1. amorphous ternary oxide containing gallium and zinc in a mole ratio of 1 to 5, O atom (bonded to 1 Ga and 2 Zn at 1.82 to 1.97 Å) (the lower in coupling of 2 such), defect-free, quenched sample 4: LAK on r²SCAN geometries (remark: such values missed their lab check; a learned potential made the glass) C_Q(¹⁷O) 3.79 MHz
2. amorphous ternary oxide containing gallium and zinc in a mole ratio of 1 to 1, O atom (bonded to 1 Ga and 3 Zn; 3.37 Å from the defect) at an O vacancy (charge 0; the missing O was bonded to 2 Ga and 1 Zn; nearest metals Zn at 1.5 Å, Ga at 1.6 Å, Ga at 2.5 Å, Zn at 3.0 Å and Ga at 3.3 Å): HSE06 on r²SCAN geometries (remark: such values missed their lab check; a learned potential made the glass; the sign means little, as η is near 1) C_Q(¹⁷O) 2.46 MHz
3. amorphous 5:1:6 indium-gallium-zinc oxide, O atom (bonded to 2 In and 2 Zn; 3.47 Å from the defect) at an O vacancy holding two H (charge 0; as one H on metal and a hydroxyl; the missing O was bonded to 2 In and 1 Ga; nearest metals Ga at 1.9 Å, In at 2.3 Å, In at 2.5 Å, Zn at 3.2 Å and Zn at 3.8 Å): HSE06 on r²SCAN geometries (remark: such values missed their lab check; a learned potential made the glass; it may ionize in a larger cell) C_Q(¹⁷O) 1.62 MHz
4. amorphous ternary oxide containing gallium and zinc in a mole ratio of 5 to 1, O atom (bonded to 3 Ga; 3.25 Å from the defect) at interstitial H (charge -1; as a hydroxyl; nearest metals Ga at 2.5 Å, Ga at 2.8 Å, Ga at 2.8 Å, Ga at 2.8 Å and Zn at 3.2 Å): LAK on r²SCAN geometries (remark: such values missed their lab check; a learned potential made the glass; metals trap two of the electrons) C_Q(¹⁷O) 5.74 MHz
5. amorphous ternary oxide containing indium and gallium in a mole ratio of 1 to 1, O atom (neighbours Ga at 1.88 Å (which has 4 O), Ga at 1.89 Å (5 O), Ga at 1.92 Å (4 O); 2.36 Å from the defect) at interstitial H (charge -1; as H on metal; nearest metals Ga at 1.7 Å, Ga at 2.0 Å, In at 3.1 Å, In at 3.1 Å and In at 3.3 Å): r2SCAN meta-GGA (remark: such values missed their lab check; a learned potential made the glass; usually not the lowest form at this charge) C_Q(¹⁷O) 4.47 MHz, asymmetry parameter of the nuclear quadrupole interaction 0.31
6. amorphous ternary oxide containing gallium and zinc in a mole ratio of 2 to 1, O atom (bonded to 2 Ga and 1 Zn; 3.45 Å from the defect) at an O vacancy with one H 3.4 Å away (charge +1; as H on metal; the missing O was bonded to 2 Ga and 1 Zn; the metals nearest to the vacant site are Ga at 1.7 Å, Ga at 2.0 Å, Zn at 2.1 Å, Ga at 3.3 Å and Zn at 3.4 Å): LAK on r²SCAN geometries (remark: such values missed their lab check; a learned potential made the glass) C_Q(¹⁷O) 4.25 MHz
7. amorphous ternary oxide containing indium and zinc in a mole ratio of 2 to 1, O atom (neighbours Zn at 1.87 Å (which has 4 O), Zn at 1.90 Å (4 O), Zn at 1.92 Å (4 O); 3.44 Å from the defect) at an O vacancy holding one H (charge -1; as H on metal; the missing O was bonded to 3 In; nearest metals In at 1.8 Å, In at 2.0 Å, In at 3.0 Å, In at 3.5 Å and Zn at 3.5 Å): HSE06 on r²SCAN geometries (remark: such values missed their lab check; a learned potential made the glass; it may ionize in a larger cell; metals trap two of the electrons, and in HSE06 such forms are almost never as stable as charge +1; includes a lasting rearrangement of the glass) C_Q(¹⁷O) 4.62 MHz, asymmetry parameter of the nuclear quadrupole interaction 0.64
8. amorphous Ga2O3 (a-Ga2O3), O atom (bonded to 3 Ga; 3.56 Å from the defect) at interstitial H (charge +1; as a hydroxyl; nearest metals Ga at 2.5 Å, Ga at 2.5 Å, Ga at 2.6 Å, Ga at 2.8 Å and Ga at 2.8 Å): HSE06 on r²SCAN geometries (remark: such values missed their lab check; a learned potential made the glass) C_Q(¹⁷O) 5.57 MHz
9. amorphous ternary oxide containing indium and zinc in a mole ratio of 1 to 3, O atom (bonded to 1 In and 3 Zn; 3.87 Å from the defect) at an O vacancy holding two H (charge 0; as two H on metals; the missing O was bonded to 1 In and 3 Zn; nearest metals In at 2.0 Å, Zn at 2.1 Å, Zn at 2.1 Å, Zn at 2.3 Å and In at 3.3 Å): HSE06 on r²SCAN geometries (remark: such values missed their lab check; a learned potential made the glass) C_Q(¹⁷O) -2.07 MHz
10. amorphous ternary oxide containing indium and gallium in a mole ratio of 2 to 1, O atom (bonded to 1 In and 2 Ga; to 2 In and 2 Ga without the defect; 2.84 Å from the defect) at an O vacancy holding one H (charge +1; as H on metal; the missing O was bonded to 1 In and 2 Ga; nearest metals Ga at 1.8 Å, Ga at 2.0 Å, In at 2.6 Å, In at 3.3 Å and In at 3.3 Å): r2SCAN meta-GGA (remark: such values missed their lab check; a learned potential made the glass) C_Q(¹⁷O) 4.08 MHz, asymmetry parameter of the nuclear quadrupole interaction 0.15
11. amorphous 3:1:1 indium-gallium-zinc oxide, O atom (bonded to 2 In, 1 Ga and 1 Zn; 3.09 Å from the defect) at interstitial H (charge -1; as a hydroxyl; nearest metals Zn at 2.6 Å, In at 2.9 Å, In at 2.9 Å, Ga at 3.0 Å and In at 3.1 Å): LAK on r²SCAN geometries (remark: such values missed their lab check; a learned potential made the glass; it may ionize in a larger cell; metals trap two of the electrons, and in HSE06 such forms are almost never as stable as charge +1) C_Q(¹⁷O) 2.79 MHz
12. amorphous ternary oxide containing indium and gallium in a mole ratio of 1 to 5, O atom (bonded to 1 In and 2 Ga; 2.74 Å from the defect) at interstitial H (charge +1; as a hydroxyl; nearest metals Ga at 2.4 Å, Ga at 2.5 Å, Ga at 2.6 Å, Ga at 2.8 Å and Ga at 3.1 Å): HSE06 on r²SCAN geometries (remark: such values missed their lab check; a learned potential made the glass; includes a lasting rearrangement of the glass) C_Q(¹⁷O) 6.46 MHz
13. amorphous 2:1:3 indium-gallium-zinc oxide, O atom (neighbours Zn at 2.07 Å (which has 4 O), In at 2.12 Å (6 O), In at 2.12 Å (6 O), Zn at 2.18 Å (4 O), Zn at 2.40 Å (5 O); 2.4 Å from the defect) at an O vacancy with one H 2.6 Å away (charge -1; as H on metal; the missing O was bonded to 3 In and 1 Zn; the metals nearest to the vacant site are In at 1.8 Å, Zn at 2.3 Å, In at 2.3 Å, In at 2.6 Å and Zn at 2.8 Å): r2SCAN meta-GGA (remark: such values missed their lab check; a learned potential made the glass; it may ionize in a larger cell; metals trap two of the electrons, and in HSE06 such forms are almost never as stable as charge +1; the sign means little, as η is near 1) C_Q(¹⁷O) 2.55 MHz, asymmetry parameter of the nuclear quadrupole interaction 0.88
14. amorphous ternary oxide containing gallium and zinc in a mole ratio of 1 to 2, O atom (bonded to 1 Ga and 3 Zn; 2.95 Å from the defect) at an O vacancy (charge 0; the missing O was bonded to 2 Ga and 1 Zn; nearest metals Zn at 1.5 Å, Ga at 1.9 Å, Ga at 2.4 Å, Zn at 3.2 Å and Zn at 3.4 Å): HSE06 on r²SCAN geometries (remark: such values missed their lab check; a learned potential made the glass) C_Q(¹⁷O) -2.73 MHz
15. amorphous In2O3 (a-In2O3), O atom (bonded to 4 In at 2.14 to 2.29 Å) (the lower in coupling of 2 such), defect-free, quenched sample 5: r²SCAN with semicore states (remark: such values missed their lab check; a learned potential made the glass) C_Q(¹⁷O) -0.53 MHz
16. low-density amorphous InGaZnO4 (5.53 g/cm³), O atom (bonded to 1 In and 3 Zn; 3.71 Å from the defect) at interstitial H (charge +1; as a hydroxyl; nearest metals Zn at 2.4 Å, Ga at 2.7 Å, Zn at 2.8 Å, Ga at 2.8 Å and Zn at 2.9 Å): r2SCAN meta-GGA (remark: such values missed their lab check; a learned potential made the glass) C_Q(¹⁷O) 2.95 MHz, asymmetry parameter of the nuclear quadrupole interaction 0.13